Computed values

Task: estimate the optB88-vdW result for substitutional Sn on the Si site (Sn_Si) in monoclinic Ba2MgSi2O7 (on 1 of 8 sublattice sites).
Answer: calculated max. energy gap near EF 3.804 eV and calculated energy separation between the highest filled and lowest empty states 3.804 eV
When Ba2MgSi2O7 (phase not stated) is measured, the band gap is 7.44 eV (approximate, host of Eu-doped phosphor, photoluminescence excitation).